With RPBE on r2SCAN+rVV10 geometries, we obtain for a wurtzite Al<sub>0.67</sub>Sc<sub>0.33</sub>N(0001) film sandwiched between two Mo(110) electrodes under short-circuit boundary conditions (8 cation planes thick, ordered alloy with zigzag chains of the rarer cation, bcc Mo strained to fit the film, single domain, with Ga in place of all the outermost cations at its top interface) (remark: not checked against measurements; an interface reacted) a difference in electron barrier height averaged over both contacts (upward minus downward polarisation) of 0.37 eV and an up-polarity energy with respect to down polarity of -0.86 J/m².